{"formula": "PtAsS4", "sg": "No. 12", "case": "T = 300 K", "xc": "r²SCAN+rVV10", "wavenumber below which modes carry 50% of the heat in a polycrystal with 100 nm grains [1/cm]": 71, "wavenumber below which modes carry 90% of the heat in a polycrystal with 100 nm grains [1/cm]": 168}
{"formula": "Sr3AcMn2O8", "sg": "No. 38", "case": "T = 600 K", "xc": "r²SCAN+U", "wavenumber below which modes carry 50% of the heat in a polycrystal with 100 nm grains [1/cm]": 74, "wavenumber below which modes carry 90% of the heat in a polycrystal with 100 nm grains [1/cm]": 459}